First-principles data

1. H_i defect in amorphous In-Zn oxide, cation ratio In:Zn = 1:5: HSE06 (relaxed in HSE06) (remark: a learned potential made the glass; not checked against measurements; the RPA puts such levels lower in energy; some of its traps are shallow in r2SCAN, and may ionise in a larger cell) site-to-site variation (standard deviation) of the +1/-1 defect level 0.19 eV, standard deviation of the (+1/-1) charge transition level over sites, after any downhill hop in each charge state 0.23 eV
2. single hydrogen atom at an oxygen vacancy site in amorphous In-W-Zn oxide, cation ratio In:W:Zn = 3:1:2: DD-PBE0 (remark: a learned potential made the glass; not checked against measurements; single trapped electrons weren't searched, and may be lower in hybrids; at some sites another trap is over 1 eV lower) site-to-site variation (standard deviation) of the +1/-1 defect level 0.31 eV, standard deviation of the (+1/-1) charge transition level over sites, after any downhill hop in each charge state 0.33 eV